Computed values

formula  symmetry  method  ΔE<sub>g</sub> (smallest vertical gap minus band gap, HSE06 with SOC) [eV]  HSE06 energy gap without minus with spin-orbit interaction [eV]
Sn<sub>2</sub>BiSe<sub>2</sub>I<sub>3</sub>  Cmc2<sub>1</sub>, no. 36  HSE06 with spin-orbit coupling  0.08  0.37
Mg<sub>2</sub>PoTe  I-42d, no. 122  HSE06 with spin-orbit coupling  0.00  0.59
CuScS2  P3m1  HSE06 with spin-orbit coupling  0.79  0.00
cotunnite-type PbBr2  Pnma  HSE06 with spin-orbit coupling  0.11  0.64
SnPbS<sub>2</sub>  Cm, no. 8  HSE06 with spin-orbit coupling  0.03  0.32
chalcopyrite lithium gallium telluride  I-42d, no. 122  HSE06 with spin-orbit coupling  0.18  0.26
Bi<sub>2</sub>CaSe<sub>4</sub>  R-3m, no. 166  HSE06 with spin-orbit coupling  0.00  0.78
AlCs<sub>2</sub>H<sub>3</sub>  P6<sub>3</sub>mc, no. 186  HSE06 with spin-orbit coupling  0.00  0.00
Ra2BiPaO6  R-3  HSE06 with spin-orbit coupling  0.24  0.69
PdRb<sub>2</sub>Sb<sub>2</sub>  Cmcm, no. 63  HSE06 with spin-orbit coupling  0.27  0.02
BiLuNa<sub>2</sub>S<sub>4</sub>  R-3m, no. 166  HSE06 with spin-orbit coupling  0.22  0.67
HgBaO<sub>2</sub>  R-3m, no. 166  HSE06 with spin-orbit coupling  0.00  0.07
SrS (strontium sulfide)  Pm-3m, no. 221  HSE06 with spin-orbit coupling  0.14  0.00
LuNa<sub>3</sub>Sb<sub>2</sub>  I-42d, no. 122  HSE06 with spin-orbit coupling  0.31  0.10
PdK<sub>2</sub>As<sub>2</sub>  Cmcm, no. 63  HSE06 with spin-orbit coupling  0.08  0.01
CuKTe  P6<sub>3</sub>/mmc, no. 194  HSE06 with spin-orbit coupling  0.00  0.18
HfBaN<sub>2</sub>  P4/nmm, no. 129  HSE06 with spin-orbit coupling  0.00  0.07
AuCs<sub>4</sub>SbCl<sub>10</sub>  P4/mmm, no. 123  HSE06 with spin-orbit coupling  0.00  -0.04
Fr2PdCl4  I4/mmm  HSE06 with spin-orbit coupling  0.00  0.07
imiterite (Ag2HgS2)  P21/c  HSE06 with spin-orbit coupling  0.00  0.01
Ba<sub>2</sub>AsP<sub>5</sub>  Cm, no. 8  HSE06 with spin-orbit coupling  0.10  0.00
BiBaNa  P-62m, no. 189  HSE06 with spin-orbit coupling  0.00  0.45
Ba3Si2B6O16  P-1  HSE06 with spin-orbit coupling  0.10  0.00
ThBiRaCsO<sub>6</sub>  F-43m, no. 216  HSE06 with spin-orbit coupling  0.52  0.26
wurtzite zinc telluride  P6<sub>3</sub>mc, no. 186  HSE06 with spin-orbit coupling  0.00  0.31
TlLaSiS4  P21/m  HSE06 with spin-orbit coupling  0.04  0.06
HgNa<sub>4</sub>Sb<sub>2</sub>  R-3m, no. 166  HSE06 with spin-orbit coupling  0.24  0.21
PtCs<sub>2</sub>As<sub>2</sub>  Cmcm, no. 63  HSE06 with spin-orbit coupling  0.22  0.01
CuPS<sub>3</sub>  C222<sub>1</sub>, no. 20  HSE06 with spin-orbit coupling  0.00  0.00